Computed values

PBE0-D3(BJ) on r2SCAN+rVV10 geometries run on non-crystalline SiBCN with 8 atom % H (represented by Si28B24N54C8H10), reaction Si-N + NH3 → Si-NH2 + H-N of one molecule with one Si-N bond, at one 1.75 Å bond picked as typical, with the attacked Si bonded to 4 N, and the leaving N to 3 Si at angles of 99° and 125° to the bond (remark: barely checked against measurements; the glass is a bond-switching model; this glass's gap and easiest reactions may be those of defects; probably about 0.2 eV too low, to judge by coupled cluster on molecules; the attacked bond doesn't fully break) finished: energy of the activated complex relative to the free gas and the bare glass = 3.96 eV, barrier height from the molecule's lowest-energy configuration adjacent to the bond = 4.58 eV
r2SCAN+rVV10 run on m-Hf0.5Zr0.5O2 (111) slab in vacuum (P21/c, 8 cation layers), Hf and Zr in alternate planes, with 4 H2O taken up on each face per 49 Å² cell (remark: not checked against measurements; sensitive to the arrangement of H) finished: ECN of cation layer 1 from the higher-vacuum-level face = 6.7, ECN of cation layer 2 from the higher-vacuum-level face = 6.7, ECN of cation layer 3 from the higher-vacuum-level face = 6.7, ECN of cation layer 4 from the higher-vacuum-level face = 6.7, ECN of cation layer 5 from the higher-vacuum-level face = 6.7, ECN of cation layer 6 from the higher-vacuum-level face = 6.7
DD-PBE0 on HSE06 geometries run on 4H-SiC (P63mc, hexagonal), point defect W(i), 4H polytype, charge +3, spin 1/2, about Cs symmetry, nucleus: C with 4 Si at 1.83 to 1.90 Å, 3.94 Å from the atom with the most spin, mean of 2 alike finished: A_iso(¹³C) = 14.6 MHz, b(¹³C) (where A∥ = a + 2b) = 1.81 MHz, integrated spin magnetization in the atom's Voronoi volume = 0.016 electrons
PBE0-D3(BJ)//ωB97X-D3(BJ) run on gaseous AlCl(NCO), name: chloro(isocyanato)aluminium (remark: not checked against measurements) finished: ionization energy without geometry relaxation = 8.82 eV, adiabatic IP = 7.81 eV, EA_vert = 1.72 eV, AEA = 2.24 eV, vertical detachment energy of the anion = 2.79 eV
r2SCAN+rVV10 run on single Cr atom on free-standing monolayer 1H-MoS2 with a V_MoS3 vacancy complex (one Mo and three neighbouring S, cut from the upper face), where it lands from above, in a periodic sheet of 77 atoms finished: HOMO energy relative to the vacuum level on the atom's side = -5.83 eV, LUMO energy relative to the vacuum level on the atom's side = -5.43 eV
ωB97M-V/SMD//B3LYP-D4 with no outer waters run on aqueous conversion of [In(C7H5O2)(H2O)5]²⁺ (octahedral, singlet, ligand bound by 1 carboxyl O) to [In(C7H5O2)(H2O)6]²⁺ (pentagonal bipyramidal, singlet, ligand bound by 1 carboxyl O), balanced by liquid water; ligand, in any protonation state: benzoate (remark: not checked against measurements) finished: ΔG° at 25 °C = 20.6 kJ/mol
DFT (PBEsol) run on rutile TiO2 with 1 Ga for Ti and 1 V for Ti in 8 formula units, lowest arrangement found, stress-free, space group P1 (remark: not checked against measurements) finished: lowest zone-center optical phonon frequency of the 24-atom cell without LO-TO splitting = 86 cm⁻¹, highest zone-centre optical phonon frequency in the 24-atom cell without LO-TO splitting = 826 cm⁻¹
rev-vdW-DF2//r2SCAN+rVV10 run on S adsorbed on clean Mo(110), coverage 4.8 nm⁻², reaction 1/2 S2(g) → S(surface), 0.84 nm² cell (remark: r2SCAN+rVV10 missed its lab check) finished: average ΔE of reaction over the coverage range from zero to the present coverage = -3.78 eV, coverage-averaged reaction energy, 3.6 nm⁻² → this coverage = -3.46 eV
r2SCAN meta-GGA run on low-density amorphous InGaZnO4 (5.24 g/cm³), O atom (bonded to 1 In, 1 Ga and 1 Zn; 3.31 Å from the defect) at interstitial H (charge -1; as H on metal; nearest metals Zn at 1.6 Å, Zn at 1.8 Å, Zn at 3.3 Å, Ga at 3.4 Å and Ga at 3.7 Å) (remark: not checked against measurements; a learned potential made the glass; usually not the lowest form at this charge; without the cell's charged background, about 0.2 eV higher per unit of positive charge; with the core hole its sign may differ) finished: initial-state O 1s binding energy relative to the average for oxygen in the defect-free film = 0.13 eV, initial-state oxygen 1s core-electron binding energy minus that of the same atom without the defect = 0.25 eV
PBE0-D3(BJ) on r2SCAN+rVV10 geometries run on organosilicate glass (SiCOH) with one methyl group to each Si (modelled as Si22C22O33H66), reaction Si-CH3 + H2 → Si-H + CH4 of one molecule with one Si-CH3 bond, at one 1.85 Å bond picked for a low transition state, with the attacked Si bonded to 2 O and 2 C, and the leaving C to 3 H and 1 Si at angles of 111°, 111° and 113° to the bond (remark: the same calculation in r2SCAN+rVV10 missed its lab check on reaction energies; the glass is a bond-switching model) finished: energy of reaction (referenced to the free gas and pristine glass, with the byproduct desorbed to the gas phase, negative when favorable) = -0.06 eV
DFT (PBEsol) run on Al_5/(2×2)-O/Ru(0001) (θ_O = 0.25 ML, O at hcp sites), lowest form found, unreacted with the surface (remark: the same calculation in r2SCAN+rVV10 missed its lab check; a larger cell may hold a lower, longer shape; rests on an intact structure that is metastable against reacting with the surface) finished: Eb = [n E_adatom/slab − E_cluster/slab − (n − 1) E_slab]/n = 0.18 eV, detachment energy of one atom to an isolated adatom = 0.25 eV, energy per atom above the bulk-metal reference = -0.47 eV, per-atom atomization energy of the supported cluster, to free atoms and the bare surface = 4.28 eV, binding energy relative to separate adsorbed clusters of 3 and 2 atoms (positive if bound) = 0.45 eV
r2SCAN+rVV10 run on wurtzite AlN with Ca on 16.7% of the cation sites and V on 8.33% of the cation sites, stress-free, one quasi-random Al36Ca8V4N48 cell finished: effective coordination number of nitrogen = 3.5, mean interatomic distance from N to its bonded neighbors = 1.901 Å
r2SCAN ΔSCF on r2SCAN+rVV10 geometries run on bare (10-10) face of AlN, Cl atom (bonded to Al, and to Al of the surface) of intact adsorbed AlMe2Cl, coverage 1.08 per nm² (remark: not checked against measurements; at best metastable, as a reacted form is lower) finished: core-level Cl 2p3/2 binding-energy shift (relative to Cl bonded to Al in gaseous AlMe2Cl) = -0.53 eV, initial-state part of the Cl 2p3/2 shift (relative to Cl bonded to Al in gaseous AlMe2Cl) = 1.03 eV, final-state (screening) part of the Cl 2p3/2 shift (relative to Cl bonded to Al in gaseous AlMe2Cl) = -1.56 eV
r2SCAN+rVV10 run on a 5-atom Mo cluster on a free monolayer of MoS2, with one top S in 16 missing, lowest form found, unreacted with the surface (remark: this method missed its lab check; each separated part has a vacancy of its own) finished: Eb = [n E_adatom/slab − E_cluster/slab − (n − 1) E_slab]/n = 0.09 eV
ωB97M-V/SMD//B3LYP-D4 with no outer waters and a literature proton hydration energy run on deprotonation of [Au(OH)(H2O)] to [Au(OH)2]⁻ and H⁺ in aqueous solution (remark: this method missed its lab check; the method's mean absolute error on like measurements is 4.1 log units) finished: acid dissociation constant (pKa) at 25 °C = 6.2, standard reaction Gibbs energy at 25 °C = 35.4 kJ/mol
r2SCAN+rVV10//rev-vdW-DF2 run on CF3CO* fragmentation step giving CF3* + CO* on an Rh(111) slab (remark: not checked against measurements; the slab's lower magnetic state isn't used) finished: ΔE_rxn (species adsorbed separately) = -0.92 eV
B2GP-PLYP-D3(BJ)//ωB97X-D3(BJ) run on gaseous TiCl3(NEtMe), name: trichloro(ethylmethylamido)titanium (remark: not checked against measurements; the ion is at best metastable) finished: adiabatic IP = 8.68 eV
scalar-relativistic PBE0 run on He + Tl system (two neutral atoms in free space), lowest electronic state found, relative to the separate atoms (remark: not checked against measurements; lacks spin-orbit coupling, which matters here) finished: interatomic potential energy U(r) at r = 2 Å = 0.699 eV, interatomic potential energy U(r) at r = 2.2 Å = 0.340 eV, interatomic potential energy U(r) at r = 2.4 Å = 0.159 eV, interatomic potential energy U(r) at r = 2.6 Å = 0.069 eV, interatomic potential energy U(r) at r = 2.8 Å = 0.025 eV
r2SCAN-D4//PBE0-D3(BJ) run on the gas-phase reaction CH3N(CH3)CHCH2 → HN(CH3)2 + C2H2 (remark: not checked against measurements) finished: ΔrH(298 K) = 184.2 kJ/mol
rev-vdW-DF2//r2SCAN+rVV10 run on RuO4 adsorbate on a fluorinated wurtzite-type ZnO(10-10) slab, 11.9 F atoms/nm², coverage 0.75 per nm², intact (remark: not checked against measurements; the surface is metastable, as it has a lower form) finished: E_ads (negative for stable adsorption) = -0.22 eV
RPBE ΔSCF on r2SCAN+rVV10 geometries run on clean NiSi(010) surface (indexed in Pnma with b as the shortest axis), O atom (in O3Ru; bonded to Ru, and to Si and Ni of the surface) of reacted RuO4 (split into O3Ru (on Ni and Si) and O (on Si)), coverage 0.89 per nm² (remark: its lab check passed, but had no case like this; the thin slab distorts; the surface is metastable, as it has a lower form; other products may be lower) finished: Fermi-referenced O 1s XPS binding energy calibrated to a single measured peak = 530.33 eV
transition-state theory on rev-vdW-DF2//r2SCAN+rVV10 (no better than guessing on published processes) run on bare Ru(0001) versus amorphous Al2O3 with 7.2 OH per nm², initial uptake of isopropoxodimethylaluminium after the inhibitor aniline (100 Pa; a full layer wherever it stays), precursor at 10 Pa (remark: this method missed its lab check on sticking probabilities; first steps on ideal surfaces, not a film's selectivity; one patch of a glass that a learned potential made; the limits are for a further step that takes 1 s or no time; the slab has a lower form; this approach missed its lab check on selectivity; uptake on Ru(0001) may be too high) finished: lower bound on the base-10 logarithm of the uptake rate on Ru(0001) relative to Al2O3 at 150 °C = -5.1, lower bound on the base-10 logarithm of the uptake rate on Ru(0001) relative to Al2O3 at 250 °C = -7.9, lower bound on the base-10 logarithm of the uptake rate on Ru(0001) relative to Al2O3 at 350 °C = -9.8, upper bound on log10 of the uptake-rate ratio, Ru(0001) to Al2O3, at 150 °C = 0.0, upper bound on log10 of the uptake-rate ratio, Ru(0001) to Al2O3, at 250 °C = 0.0, upper bound on log10 of the uptake-rate ratio, Ru(0001) to Al2O3, at 350 °C = 0.0
RPBE//rev-vdW-DF2 run on the reaction Ti(CH3)(NH3)Cl3* → Ti(CH3)(NH2)Cl3* + H* on N/Ti-terminated TiN(100) (remark: this method puts whole depositions too far uphill) finished: ΔE_rxn (species adsorbed separately) = 0.49 eV
scalar-relativistic LDA run on an isolated pair of neutral Mo atoms, lowest electronic state found, spin-unrestricted (remark: unlike r2SCAN's) finished: excess of α over β electrons at an interatomic distance of 0.3 Å = 0.00, excess of α over β electrons at an interatomic distance of 0.4 Å = 2, excess of α over β electrons at an interatomic distance of 0.5 Å = 0.00, excess of α over β electrons at an interatomic distance of 0.7 Å = 0.00